Computed values

SnGe2 (No. 164), point defect Sb_Sn, 1-in-8 replacement | DFT (PBE) | energy of substitution 0.1 eV
Ga2InP3 (No. 156), point defect Ti_Ga (site 1 of 2), 1-in-8 replacement | SevenNet-0 (machine-learned potential) | energy of substitution -0.3 eV
WMoSi4 (No. 3), point defect Re_W (site 2 of 2), 1-in-6 replacement | SCAN (remark: doubtful: it includes the strain energy of another functional's geometry) | energy of substitution 0.6 eV
B20 RuSi, point defect P_Si, 1-in-16 replacement | DFT (PBEsol) | energy of substitution 0.5 eV